Relaxed structures from a DFT study of these cases:
- interstitial F in Nb2N (P-31m)
- a neutral N vacancy in Nb2N (P-31m); the lowest of the inequivalent N sites
- F trapped at a vacancy of N in Nb2N (P-31m); the lowest of the inequivalent N sites
- a neutral Nb vacancy in Nb2N (P-31m)
- F trapped at a vacancy of Nb in Nb2N (P-31m)
- F migration by the interstitial mechanism in Nb2N (P-31m)

They can include metastable forms, forms that only their symmetry keeps from distorting, and reference structures, such as a clean host or a free molecule. Many lattices were held, and may come from another functional. Learned potentials proposed many of the starting structures, and made any amorphous part.

A supercell (1 F, 36 N and 72 Nb atoms), relaxed in r2SCAN:
109
Lattice="-10.6757 0 -5.0044 -5.3379 9.2455 5.0044 5.3379 9.2455 -5.0044" pbc="T T T"
Nb -6.236 7.704 -8.78
Nb -3.549 9.246 -8.786
Nb -6.236 10.787 -8.78
Nb -1.368 9.246 -6.52
Nb -7.132 6.164 -6.247
Nb -4.505 7.625 -6.245
Nb -7.147 9.246 -6.224
Nb -4.504 10.867 -6.245
Nb -7.132 12.327 -6.247
F -3.228 9.242 -5.633
N -8.014 4.624 -5.007
N -2.665 4.631 -5.004
N -10.674 9.246 -4.996
N -5.417 9.246 -4.961
N 0.074 9.246 -4.975
N -8.014 13.868 -5.008
N -2.665 13.86 -5.004
Nb -6.208 1.568 -3.795
Nb -8.895 3.081 -3.781
Nb -3.551 3.082 -3.761
Nb -11.56 4.619 -3.759
Nb -6.227 4.63 -3.767
Nb -0.88 4.625 -3.768
Nb -8.904 6.169 -3.771
Nb 1.778 6.15 -3.752
Nb -11.561 7.703 -3.755
Nb -0.9 7.715 -3.78
Nb -8.89 9.246 -3.763
Nb 1.805 9.246 -3.753
Nb -11.561 10.789 -3.755
Nb -0.901 10.777 -3.78
Nb -8.904 12.323 -3.771
Nb 1.778 12.341 -3.752
Nb -11.56 13.873 -3.76
Nb -6.227 13.862 -3.767
Nb -0.879 13.867 -3.768
Nb -8.895 15.41 -3.782
Nb -3.551 15.41 -3.761
Nb -6.208 16.924 -3.795
Nb -3.547 6.151 -3.75
Nb -6.244 7.692 -3.743
Nb -6.244 10.8 -3.743
Nb -3.547 12.341 -3.75
Nb -3.607 9.246 -3.585
N -8.015 1.541 -2.511
N -10.692 3.094 -2.512
N -5.327 3.089 -2.505
N 0.004 3.086 -2.502
N -10.675 6.163 -2.502
N -5.344 6.162 -2.495
N -0.007 6.175 -2.509
N -13.342 7.707 -2.503
N -8.015 7.701 -2.494
N -2.664 7.695 -2.46
N 2.666 7.702 -2.498
N -13.342 10.784 -2.503
N -8.015 10.791 -2.494
N -2.664 10.797 -2.459
N 2.666 10.789 -2.498
N -10.675 12.329 -2.502
N -5.345 12.33 -2.495
N -0.007 12.317 -2.509
N -10.692 15.397 -2.512
N -5.327 15.402 -2.505
N -8.015 16.95 -2.512
Nb -4.377 1.594 -1.212
Nb -7.123 3.062 -1.245
Nb -1.76 3.088 -1.231
Nb -9.789 4.635 -1.23
Nb -4.45 4.632 -1.237
Nb 0.882 4.63 -1.245
Nb -12.46 6.159 -1.25
Nb -7.121 6.161 -1.235
Nb -1.782 6.17 -1.235
Nb -9.78 7.696 -1.241
Nb -4.469 7.696 -1.216
Nb 0.88 7.707 -1.239
Nb -12.456 9.246 -1.246
Nb -7.131 9.246 -1.231
Nb -1.797 9.246 -1.202
Nb -9.78 10.796 -1.241
Nb -4.469 10.796 -1.215
Nb 0.88 10.784 -1.238
Nb -12.46 12.333 -1.249
Nb -7.121 12.331 -1.235
Nb -1.781 12.321 -1.235
Nb -9.79 13.857 -1.231
Nb -4.45 13.86 -1.237
Nb 0.882 13.861 -1.245
Nb -7.123 15.43 -1.245
Nb -1.76 15.403 -1.232
Nb -4.377 16.898 -1.212
N -2.668 4.623 0.005
N -10.668 9.246 -0.019
N -5.346 9.246 0.015
N -2.668 13.869 0.005
Nb -3.555 6.169 1.244
Nb -6.229 7.697 1.243
Nb -8.909 9.246 1.247
Nb -3.553 9.246 1.242
Nb -6.229 10.794 1.243
Nb -3.555 12.323 1.244
N -5.334 6.16 2.502
N -7.99 7.699 2.492
N -7.99 10.792 2.492
Nb -4.444 7.7 3.761
Nb -7.101 9.246 3.751
Nb -4.444 10.791 3.761
N -5.333 9.246 5.001

A supercell (1 F, 36 N and 72 Nb atoms), relaxed in r2SCAN:
109
Lattice="-10.6757 0 -5.0044 -5.3379 9.2455 5.0044 5.3379 9.2455 -5.0044" pbc="T T T"
Nb -6.232 7.698 -8.777
Nb -3.557 9.223 -8.786
Nb -6.243 10.784 -8.81
N -5.337 6.164 -7.506
N -8.002 7.715 -7.508
N -2.676 7.701 -7.506
Nb -4.41 10.719 -6.357
Nb -7.196 12.327 -6.359
Nb -7.114 6.181 -6.252
Nb -4.457 7.711 -6.25
Nb -1.779 9.235 -6.243
Nb -7.142 9.26 -6.222
N -7.999 4.629 -5.019
N -2.677 4.628 -4.99
N -0.001 9.245 -5.004
N -5.338 9.285 -5.004
F -5.334 12.342 -5.004
N -7.973 13.849 -5.005
N -2.706 13.847 -5.004
Nb -6.231 1.544 -3.769
Nb -8.887 3.07 -3.806
Nb -3.562 3.082 -3.753
Nb -11.559 4.638 -3.806
Nb -6.22 4.622 -3.772
Nb -0.888 4.625 -3.758
Nb -8.877 6.178 -3.784
Nb -3.561 6.179 -3.756
Nb 1.781 6.166 -3.753
Nb -11.567 7.7 -3.77
Nb -6.218 7.712 -3.758
Nb -0.887 7.707 -3.76
Nb -8.897 9.235 -3.765
Nb 1.784 9.246 -3.769
Nb -3.535 9.259 -3.786
Nb -11.565 10.783 -3.76
Nb -0.879 10.79 -3.763
Nb -8.896 12.299 -3.788
Nb 1.758 12.338 -3.782
Nb -11.549 13.862 -3.757
Nb -0.901 13.873 -3.758
Nb -8.896 15.399 -3.758
Nb -3.583 15.422 -3.786
Nb -6.236 16.957 -3.764
Nb -6.266 10.721 -3.652
Nb -3.479 12.324 -3.65
Nb -6.268 13.939 -3.649
N -7.99 1.531 -2.533
N -2.671 1.54 -2.502
N -10.675 3.082 -2.548
N -5.35 3.081 -2.503
N 0 3.081 -2.502
N -10.675 6.184 -2.535
N -5.339 6.164 -2.502
N 0 6.166 -2.502
N -13.338 7.695 -2.504
N -7.999 7.701 -2.503
N -2.674 7.715 -2.5
N -13.342 10.785 -2.502
N -8.023 10.776 -2.471
N -2.651 10.777 -2.47
N 2.651 10.777 -2.533
N -10.664 12.326 -2.501
N -5.338 12.328 -2.455
N 0 12.336 -2.502
N -5.339 15.429 -2.47
N -2.676 16.94 -2.501
Nb -9.747 4.694 -1.356
Nb -1.781 6.166 -1.251
Nb -12.452 12.328 -1.252
Nb -4.449 1.538 -1.244
Nb -7.118 3.054 -1.217
Nb -1.78 3.079 -1.245
Nb -4.464 4.616 -1.247
Nb 0.888 4.625 -1.245
Nb -12.431 6.177 -1.218
Nb -7.119 6.153 -1.246
Nb -9.777 7.713 -1.241
Nb -4.444 7.697 -1.232
Nb 0.888 7.707 -1.244
Nb -12.452 9.247 -1.244
Nb -7.118 9.223 -1.223
Nb -1.784 9.246 -1.235
Nb -9.783 10.79 -1.235
Nb -4.432 10.784 -1.198
Nb 0.879 10.791 -1.24
Nb -7.127 12.315 -1.198
Nb -1.758 12.337 -1.221
Nb -9.794 13.868 -1.232
Nb -4.454 13.883 -1.198
Nb 0.899 13.873 -1.246
Nb -7.136 15.423 -1.22
Nb -1.776 15.416 -1.232
Nb -4.447 16.946 -1.235
N -2.678 4.627 -0.014
N -10.676 9.245 0
N -5.338 9.236 0.014
N 0.001 9.246 0
N -2.66 13.872 0.015
Nb -3.563 6.17 1.232
Nb -6.241 7.696 1.248
Nb -8.9 9.247 1.244
Nb -6.23 10.786 1.246
Nb -3.558 12.325 1.245
Nb -3.557 9.243 1.252
N -5.339 6.163 2.502
Nb -4.435 7.694 3.757
Nb -7.118 9.243 3.753
Nb -4.446 10.786 3.759
N -5.337 9.236 4.99

A supercell (1 F, 36 N and 72 Nb atoms), relaxed in r2SCAN:
109
Lattice="-10.6757 0 -5.0044 -5.3379 9.2455 5.0044 5.3379 9.2455 -5.0044" pbc="T T T"
Nb -6.275 7.599 -8.934
Nb -3.437 9.233 -8.939
Nb -6.282 10.877 -8.942
N -5.332 6.209 -7.512
N -7.954 7.723 -7.513
N -2.71 7.722 -7.509
F -5.326 9.274 -7.512
N -7.952 10.75 -7.511
N -2.712 10.75 -7.513
N -5.332 12.262 -7.512
Nb -7.112 6.154 -6.284
Nb -1.771 9.237 -6.285
Nb -7.112 12.322 -6.285
Nb -4.389 7.6 -6.088
Nb -7.224 9.234 -6.087
Nb -4.382 10.88 -6.082
N -8.001 4.615 -5.01
N 0.006 9.237 -5.01
N -8 13.86 -5.01
N -5.332 9.237 -4.949
Nb -6.214 1.54 -3.767
Nb -3.564 3.069 -3.775
Nb -11.557 4.625 -3.767
Nb -6.217 4.625 -3.78
Nb -0.874 4.622 -3.774
Nb -3.547 6.146 -3.764
Nb -8.883 6.164 -3.78
Nb 1.774 6.152 -3.766
Nb -11.558 7.684 -3.774
Nb -0.895 7.698 -3.78
Nb -8.903 9.237 -3.762
Nb -11.558 10.79 -3.774
Nb -0.894 10.777 -3.78
Nb -8.883 12.31 -3.78
Nb -3.544 12.333 -3.759
Nb 1.775 12.323 -3.767
Nb -11.556 13.848 -3.767
Nb -6.217 13.849 -3.78
Nb -0.873 13.853 -3.774
Nb -3.564 15.407 -3.774
Nb -6.213 16.933 -3.767
Nb -8.889 3.077 -3.734
Nb -6.224 7.692 -3.709
Nb -3.548 9.238 -3.709
Nb 1.783 9.237 -3.734
Nb -6.223 10.782 -3.709
Nb -8.889 15.399 -3.735
N -5.323 3.078 -2.508
N -5.329 6.145 -2.493
N -10.669 6.165 -2.508
N -0.002 6.151 -2.508
N -8.011 7.693 -2.493
N -2.655 7.689 -2.494
N -8.011 10.781 -2.493
N -2.654 10.786 -2.492
N -10.669 12.309 -2.507
N -5.329 12.33 -2.492
N -0.002 12.324 -2.507
N -5.323 15.396 -2.506
Nb -1.781 3.087 -1.255
Nb -12.435 9.237 -1.253
Nb -1.779 15.391 -1.25
Nb -4.431 1.531 -1.235
Nb -7.1 3.078 -1.247
Nb -9.781 4.626 -1.248
Nb -4.452 4.607 -1.241
Nb 0.892 4.604 -1.235
Nb -12.455 6.164 -1.235
Nb -7.108 6.16 -1.233
Nb -1.762 6.161 -1.241
Nb -9.781 7.684 -1.24
Nb -4.436 7.686 -1.231
Nb 0.887 7.688 -1.248
Nb -7.124 9.237 -1.231
Nb -1.778 9.237 -1.233
Nb -9.781 10.79 -1.24
Nb -4.435 10.79 -1.231
Nb 0.888 10.786 -1.248
Nb -12.456 12.31 -1.234
Nb -7.108 12.315 -1.233
Nb -1.761 12.315 -1.24
Nb -9.783 13.848 -1.248
Nb -4.452 13.867 -1.24
Nb 0.892 13.87 -1.235
Nb -7.1 15.398 -1.248
Nb -4.431 16.943 -1.234
N -7.998 4.618 -0.001
N -2.664 4.618 -0.009
N -10.667 9.237 -0.008
N -5.332 9.237 -0.005
N 0.003 9.237 -0.002
N -7.999 13.858 -0.003
N -2.664 13.858 -0.007
Nb -3.555 6.16 1.222
Nb -6.228 7.686 1.221
Nb -8.886 9.237 1.223
Nb -3.54 9.237 1.221
Nb -6.228 10.79 1.22
Nb -3.555 12.315 1.223
N -5.334 6.145 2.483
N -8.008 7.689 2.483
N -2.652 7.693 2.483
N -8.009 10.786 2.482
N -2.653 10.781 2.483
N -5.334 12.33 2.482
Nb -4.439 7.691 3.699
Nb -7.116 9.238 3.698
Nb -4.44 10.782 3.699
N -5.332 9.236 4.938

A supercell (1 F, 35 N and 72 Nb atoms), relaxed in r2SCAN:
108
Lattice="-10.6757 0 -5.0044 -5.3379 9.2455 5.0044 5.3379 9.2455 -5.0044" pbc="T T T"
Nb -6.243 7.691 -8.771
Nb -3.616 9.143 -8.817
Nb -6.228 10.788 -8.772
N -5.342 6.161 -7.503
F -2.67 10.785 -7.506
N -5.342 12.328 -7.506
Nb -7.118 6.168 -6.247
Nb -4.446 7.702 -6.239
Nb -1.722 9.143 -6.195
Nb -7.136 9.238 -6.241
Nb -4.565 10.786 -6.194
Nb -7.127 12.329 -6.249
N -8.003 4.638 -5.021
N -2.669 4.621 -5.004
N -5.351 9.232 -4.986
N 0.016 9.24 -4.987
N -8.008 13.867 -5.003
N -2.673 13.883 -4.987
Nb -6.112 1.54 -3.813
Nb -3.55 3.084 -3.758
Nb -8.956 3.181 -3.813
Nb -11.573 4.628 -3.758
Nb -6.225 4.62 -3.768
Nb -0.884 4.621 -3.767
Nb -8.9 6.182 -3.766
Nb -3.56 6.167 -3.769
Nb 1.77 6.163 -3.768
Nb -11.567 7.703 -3.763
Nb -6.233 7.701 -3.76
Nb -0.894 7.7 -3.755
Nb -3.555 9.243 -3.756
Nb 1.783 9.241 -3.76
Nb -8.892 9.252 -3.768
Nb -11.569 10.79 -3.767
Nb -6.229 10.79 -3.755
Nb -0.89 10.789 -3.756
Nb -8.9 12.321 -3.767
Nb -3.562 12.324 -3.756
Nb 1.776 12.323 -3.769
Nb -11.565 13.866 -3.763
Nb -6.223 13.866 -3.769
Nb -0.885 13.865 -3.755
Nb -8.899 15.398 -3.758
Nb -3.558 15.413 -3.76
Nb -6.231 16.947 -3.768
N -2.666 1.538 -2.499
N -5.334 3.083 -2.501
N 0 3.078 -2.501
N -10.676 6.166 -2.499
N -5.338 6.166 -2.504
N -0.002 6.162 -2.501
N -13.343 7.704 -2.501
N -8.007 7.712 -2.501
N -2.671 7.704 -2.502
N 2.661 7.699 -2.501
N -8.007 10.787 -2.501
N -2.669 10.785 -2.497
N 2.666 10.783 -2.504
N -10.678 12.327 -2.501
N -5.336 12.327 -2.502
N 0 12.323 -2.502
N -5.335 15.406 -2.504
N 0.001 15.407 -2.501
N -8.007 16.944 -2.501
N -2.662 16.945 -2.501
Nb -4.449 1.543 -1.235
Nb -1.776 3.077 -1.234
Nb -7.058 3.181 -1.19
Nb -9.789 4.62 -1.235
Nb -4.441 4.628 -1.245
Nb 0.884 4.619 -1.247
Nb -12.454 6.167 -1.234
Nb -7.114 6.182 -1.237
Nb -1.777 6.167 -1.236
Nb -9.781 7.701 -1.243
Nb -4.447 7.703 -1.24
Nb 0.885 7.696 -1.235
Nb -12.459 9.243 -1.247
Nb -1.785 9.245 -1.236
Nb -7.122 9.252 -1.235
Nb -9.786 10.79 -1.247
Nb -4.445 10.79 -1.236
Nb 0.889 10.787 -1.24
Nb -12.453 12.324 -1.247
Nb -7.114 12.321 -1.236
Nb -1.777 12.321 -1.236
Nb -9.791 13.866 -1.234
Nb -4.45 13.866 -1.24
Nb 0.884 13.867 -1.236
Nb -7.116 15.398 -1.245
Nb -1.771 15.408 -1.235
Nb -4.434 16.936 -1.237
N -2.669 4.622 0.001
N -10.664 9.232 -0.016
N -5.338 9.244 0.001
N 0 9.244 0.001
N -2.669 13.867 0.001
Nb -3.561 6.168 1.238
Nb -6.224 7.696 1.237
Nb -8.878 9.238 1.238
Nb -3.553 9.245 1.237
Nb -6.227 10.787 1.241
Nb -3.561 12.321 1.237
N -2.669 10.785 2.498
Nb -4.444 7.7 3.757
Nb -7.122 9.241 3.762
Nb -4.448 10.789 3.758
N -5.355 9.239 4.988

A supercell (1 F, 35 N and 72 Nb atoms), relaxed in r2SCAN:
108
Lattice="-10.6757 0 -5.0044 -5.3379 9.2455 5.0044 5.3379 9.2455 -5.0044" pbc="T T T"
Nb -6.149 7.486 -8.787
Nb -3.53 9.244 -8.791
Nb -6.148 11.002 -8.786
N -7.976 7.71 -7.51
N -7.976 10.779 -7.51
Nb -1.801 9.244 -6.256
Nb -7.122 6.153 -6.237
Nb -4.435 7.695 -6.218
Nb -7.131 9.244 -6.221
Nb -4.435 10.794 -6.218
Nb -7.121 12.335 -6.237
N -8.002 4.625 -5.003
N -5.338 9.244 -4.999
N -0.062 9.244 -5.016
N -8.002 13.864 -5.003
F 3.539 9.246 -4.352
Nb -6.23 1.538 -3.766
Nb -3.561 3.075 -3.766
Nb -6.216 4.622 -3.759
Nb -0.888 4.617 -3.76
Nb -11.563 4.669 -3.769
Nb -8.896 6.178 -3.762
Nb -3.57 6.162 -3.772
Nb 1.784 6.168 -3.765
Nb -11.573 7.708 -3.76
Nb -6.231 7.701 -3.758
Nb -0.934 7.671 -3.776
Nb -8.895 9.244 -3.771
Nb -3.567 9.244 -3.754
Nb -11.573 10.781 -3.76
Nb -6.231 10.787 -3.758
Nb -0.934 10.817 -3.776
Nb -8.896 12.311 -3.762
Nb -3.57 12.327 -3.772
Nb 1.784 12.32 -3.765
Nb -11.563 13.819 -3.77
Nb -6.216 13.866 -3.759
Nb -0.888 13.871 -3.76
Nb -3.561 15.413 -3.767
Nb -6.23 16.95 -3.766
Nb -8.854 3.12 -3.722
Nb -8.854 15.368 -3.722
Nb 1.512 9.244 -3.605
N -8.015 1.542 -2.507
N -10.648 3.133 -2.461
N -5.335 3.076 -2.498
N -10.677 6.178 -2.492
N -5.341 6.162 -2.502
N -0.006 6.158 -2.5
N -8.01 7.707 -2.5
N -2.681 7.7 -2.496
N -8.01 10.781 -2.501
N -2.681 10.788 -2.496
N -10.677 12.311 -2.492
N -5.341 12.326 -2.503
N -0.006 12.33 -2.5
N -10.648 15.356 -2.461
N -5.335 15.413 -2.498
N -8.015 16.946 -2.507
Nb -1.796 3.104 -1.268
Nb -12.46 9.244 -1.251
Nb -1.796 15.384 -1.269
Nb -4.444 1.534 -1.222
Nb -7.111 3.092 -1.243
Nb -9.786 4.638 -1.233
Nb -4.462 4.624 -1.238
Nb 0.884 4.613 -1.233
Nb -12.462 6.18 -1.227
Nb -7.116 6.169 -1.237
Nb -1.783 6.168 -1.242
Nb -9.787 7.704 -1.246
Nb -4.448 7.697 -1.245
Nb 0.88 7.696 -1.243
Nb -7.123 9.244 -1.247
Nb -1.784 9.244 -1.237
Nb -9.787 10.785 -1.247
Nb -4.448 10.791 -1.245
Nb 0.88 10.793 -1.243
Nb -12.462 12.308 -1.227
Nb -7.117 12.32 -1.236
Nb -1.783 12.32 -1.242
Nb -9.787 13.851 -1.233
Nb -4.462 13.864 -1.238
Nb 0.884 13.876 -1.233
Nb -7.111 15.397 -1.243
Nb -4.444 16.955 -1.222
N -8.004 4.624 0.003
N -2.674 4.625 -0.002
N -10.689 9.244 -0.01
N -5.336 9.244 -0.016
N -0.005 9.244 0
N -8.004 13.864 0.003
N -2.674 13.864 -0.002
Nb -3.564 6.172 1.241
Nb -6.222 7.693 1.211
Nb -8.901 9.244 1.212
Nb -3.552 9.244 1.224
Nb -6.222 10.795 1.211
Nb -3.565 12.316 1.241
N -5.339 6.175 2.502
N -8.019 7.697 2.458
N -2.683 7.711 2.505
N -8.018 10.791 2.459
N -2.683 10.777 2.505
N -5.339 12.314 2.503
Nb -7.105 9.244 3.585
Nb -4.443 7.682 3.785
Nb -4.443 10.806 3.786

A supercell (1 F, 36 N and 71 Nb atoms), relaxed in r2SCAN:
108
Lattice="-10.6757 0 -5.0044 -5.3379 9.2455 5.0044 5.3379 9.2455 -5.0044" pbc="T T T"
Nb -6.229 7.691 -8.771
Nb -3.565 9.211 -8.778
Nb -6.215 10.797 -8.765
N -5.346 6.156 -7.504
N -8.006 7.691 -7.502
N -2.676 7.696 -7.492
N -7.999 10.78 -7.508
N -2.7 10.772 -7.485
Nb -1.837 9.252 -6.268
Nb -4.449 10.773 -6.259
Nb -7.118 6.157 -6.231
Nb -4.466 7.683 -6.232
Nb -7.119 9.238 -6.249
Nb -7.115 12.325 -6.243
N -0.006 9.254 -5.083
N -7.999 4.607 -4.989
N -10.676 9.244 -4.998
N -5.351 9.236 -4.996
N -8.02 13.874 -5.014
F -1.554 11.927 -4.94
Nb -8.87 3.025 -3.75
Nb -3.527 3.069 -3.773
Nb -11.547 4.622 -3.753
Nb -6.193 4.571 -3.75
Nb -0.879 4.616 -3.767
Nb -8.889 6.149 -3.751
Nb -3.576 6.157 -3.761
Nb 1.779 6.163 -3.77
Nb -11.575 7.696 -3.768
Nb -6.238 7.687 -3.753
Nb -0.905 7.658 -3.792
Nb -8.886 9.248 -3.768
Nb -3.568 9.242 -3.767
Nb 1.825 9.235 -3.792
Nb -11.57 10.793 -3.77
Nb -6.231 10.789 -3.775
Nb -8.901 12.336 -3.765
Nb 1.785 12.333 -3.767
Nb -3.542 12.352 -3.832
Nb -11.566 13.87 -3.768
Nb -6.224 13.876 -3.776
Nb -0.92 13.865 -3.833
Nb -8.901 15.411 -3.76
Nb -6.243 16.969 -3.765
Nb -6.243 1.565 -3.667
Nb -3.6 15.479 -3.747
Nb -0.733 10.514 -3.558
N -2.659 1.542 -2.488
N -10.661 3.091 -2.488
N -5.312 3.1 -2.48
N 0.009 3.084 -2.499
N -10.68 6.175 -2.498
N -5.356 6.154 -2.488
N 0.009 6.155 -2.498
N -8.016 7.712 -2.498
N -2.669 7.693 -2.503
N -8.016 10.794 -2.503
N -2.668 10.798 -2.54
N -10.68 12.328 -2.508
N -5.314 12.339 -2.539
N -0.012 12.332 -2.54
N -5.359 15.422 -2.495
Nb -4.426 1.593 -1.264
Nb -4.438 4.616 -1.254
Nb -4.435 10.792 -1.258
Nb -7.099 12.332 -1.262
Nb -1.778 12.323 -1.258
Nb -4.446 13.866 -1.256
Nb 0.877 13.858 -1.258
Nb -1.781 15.405 -1.256
Nb -1.753 3.086 -1.227
Nb -9.777 4.635 -1.228
Nb 0.894 4.619 -1.227
Nb -12.46 6.176 -1.238
Nb -7.134 6.161 -1.227
Nb -1.774 6.16 -1.244
Nb -9.795 7.718 -1.238
Nb -4.449 7.7 -1.239
Nb 0.886 7.709 -1.247
Nb -1.785 9.233 -1.24
Nb -12.473 9.257 -1.22
Nb -7.127 9.255 -1.238
Nb -9.789 10.807 -1.22
Nb 0.901 10.784 -1.24
Nb -12.453 12.322 -1.245
Nb -9.789 13.862 -1.237
Nb -7.121 15.4 -1.245
Nb -4.452 16.955 -1.239
N -2.656 4.628 0.009
N -8.088 4.761 0.044
N -10.696 9.278 0.015
N -5.338 9.258 -0.009
N -7.999 13.863 -0.004
N -2.668 13.864 -0.009
N -0.002 18.481 -0.004
Nb -3.561 6.167 1.23
Nb -6.237 7.704 1.229
Nb -8.906 9.268 1.24
Nb -3.565 9.252 1.241
Nb -6.228 10.79 1.245
Nb -3.562 12.328 1.237
N -5.362 6.148 2.466
N -8.009 7.729 2.51
N -2.673 7.716 2.502
N -2.67 10.79 2.496
Nb -4.463 7.69 3.743
Nb -7.109 9.243 3.76
Nb -4.443 10.785 3.767

A supercell (1 F, 36 N and 71 Nb atoms), relaxed in r2SCAN:
108
Lattice="-10.6757 0 -5.0044 -5.3379 9.2455 5.0044 5.3379 9.2455 -5.0044" pbc="T T T"
Nb -6.235 7.703 -8.77
Nb -3.566 9.197 -8.809
Nb -6.227 10.797 -8.768
N -5.335 6.171 -7.503
N -2.659 7.705 -7.495
N -8.001 10.795 -7.502
Nb -1.828 9.319 -6.284
Nb -4.443 10.777 -6.272
Nb -7.111 6.171 -6.239
Nb -4.447 7.706 -6.237
Nb -7.11 9.248 -6.248
Nb -7.098 12.326 -6.238
F -1.229 11.394 -5.631
N -7.992 4.613 -5.005
N -10.664 9.241 -4.986
N -5.343 9.246 -4.996
N -0.006 9.273 -5.015
N -7.996 13.875 -5.002
N -2.659 13.867 -4.982
Nb -8.874 3.026 -3.781
Nb -3.499 3.072 -3.805
Nb -11.539 4.623 -3.753
Nb -6.177 4.583 -3.781
Nb -0.871 4.637 -3.766
Nb -3.554 6.177 -3.764
Nb 1.775 6.187 -3.773
Nb -11.556 7.693 -3.75
Nb -6.227 7.69 -3.753
Nb -0.895 7.73 -3.766
Nb -3.574 9.259 -3.756
Nb 1.774 9.271 -3.766
Nb -11.558 10.79 -3.759
Nb -6.228 10.79 -3.766
Nb -8.891 12.333 -3.764
Nb -3.539 12.328 -3.796
Nb 1.79 12.355 -3.756
Nb -11.557 13.878 -3.757
Nb -6.206 13.876 -3.763
Nb -0.887 13.86 -3.795
Nb -8.889 15.413 -3.754
Nb -6.223 16.961 -3.761
Nb -6.232 1.565 -3.736
Nb -8.875 6.144 -3.747
Nb -8.878 9.239 -3.75
Nb -3.568 15.442 -3.745
Nb -0.87 10.77 -3.642
N -8.057 1.493 -2.575
N -5.257 3.109 -2.575
N -2.66 1.54 -2.491
N -10.652 3.092 -2.498
N 0.007 3.091 -2.499
N -10.658 6.156 -2.487
N -5.345 6.155 -2.498
N 0.009 6.179 -2.504
N -13.337 7.713 -2.495
N -7.995 7.693 -2.487
N -2.665 7.712 -2.498
N 2.665 7.713 -2.504
N -8.004 10.793 -2.495
N -2.673 10.786 -2.468
N -10.664 12.336 -2.504
N -5.307 12.335 -2.519
N 0.017 12.338 -2.468
N -5.332 15.424 -2.488
N -2.671 16.96 -2.488
Nb -4.472 1.627 -1.281
Nb -4.428 4.621 -1.268
Nb -12.449 12.333 -1.258
Nb -7.098 12.335 -1.257
Nb -1.766 3.09 -1.233
Nb -9.742 4.607 -1.217
Nb 0.894 4.629 -1.235
Nb -7.112 6.126 -1.217
Nb -12.438 6.17 -1.232
Nb -1.772 6.167 -1.243
Nb -9.772 7.696 -1.23
Nb -4.442 7.696 -1.234
Nb 0.903 7.698 -1.231
Nb -7.118 9.242 -1.232
Nb -1.776 9.23 -1.212
Nb -12.464 9.254 -1.225
Nb -9.775 10.806 -1.225
Nb -4.441 10.791 -1.24
Nb 0.915 10.784 -1.213
Nb -1.762 12.314 -1.213
Nb -9.775 13.879 -1.238
Nb -4.437 13.869 -1.244
Nb 0.896 13.872 -1.24
Nb -7.096 15.434 -1.232
Nb -1.771 15.407 -1.244
Nb -4.451 16.971 -1.225
N -2.653 4.635 0.008
N -5.335 9.248 0.002
N -10.675 9.259 -0.001
N -7.983 13.882 -0.012
N -2.663 13.875 0.007
Nb -3.547 6.174 1.238
Nb -6.231 7.698 1.241
Nb -8.893 9.255 1.243
Nb -3.552 9.252 1.24
Nb -6.22 10.79 1.25
Nb -3.557 12.334 1.247
N -5.345 6.149 2.485
N -2.668 10.789 2.5
Nb -4.45 7.7 3.748
Nb -7.135 9.248 3.772
Nb -4.449 10.79 3.767
N -5.348 9.24 4.993
